First-principles data

TaGeSi in Fdd2 was studied in DFT (PBEsol), where its density of states within about 0.2 eV of the Fermi level equals 0.351 states/eV per atom, its Drude plasma energy (mean over directions) equals 4.342 eV and its resistivity times mean free path, ρλ (mean over directions) equals 16.00 10⁻¹⁶ Ω m².